Calculations on the reaction Ru(tmm)(CO)3 → Ru(tmm)(CO)2* + CO* (Ru(tmm)(CO)3 = tricarbonyl(trimethylenemethane)ruthenium) at a full inhibitor layer of pyridine (bound by pyridine → pyridine*; 2.5 per nm²) on bare Ru(0001) surface (1.57 nm² cell) with r2SCAN+rVV10 (remark: the inhibitors move aside, over an unknown barrier) yield a Bader charge of the reacting C atom at the transition state of 0.74 e.